HSE06 + SOC gives electrons in Pb2PdBr6 (space group P2_1/c) a thermopower at 300 K for a doping level of 1e+18 cm⁻³ of -649 uV/K, a thermopower at 300 K for a doping level of 1e+19 cm⁻³ of -451 uV/K, a thermopower at 300 K for a doping level of 1e+20 cm⁻³ of -257 uV/K and a thermopower at 300 K for a doping level of 1e+21 cm⁻³ of -86 uV/K.
r2SCAN meta-GGA predicts that barium metasilicate (space group C2/c) has a Ba RMS displacement per axis at 0 K of 0.037 Å, a Si RMS displacement per axis at 0 K of 0.043 Å and an O RMS displacement per axis at 0 K of 0.060 Å.
r2SCAN meta-GGA gives CaNb2O4 (space group Pbcm) an average longitudinal optical (LO) phonon energy of 57 meV.
r2SCAN meta-GGA gives CaMg4S5 (space group C2/m) (at 600 K) a wavenumber below which vibrational modes carry 50% of the heat current of 99 cm^-1 and a wavenumber below which vibrational modes carry 90% of the heat current of 243 cm^-1.